Simulation summary

Task: estimate the HISS result for tin substituting for gallium near the interface of amorphous SiO2 on amorphous InGaZnO4, model 2 (3.9 Å into the amorphous InGaZnO4 from interface 1) (remark: one site in one model; shallow levels aren't counted).
Answer: q for E_VBM ≤ E_F ≤ E_CBM in a-InGaZnO4 1 e